Simulation summary

compound & symmetry & functional & density of states within about 0.2 eV of the Fermi level [states/eV per atom] \\
\hline
Co2PtNiSi2 & P-4m2 & OFR2 & 0.568 \\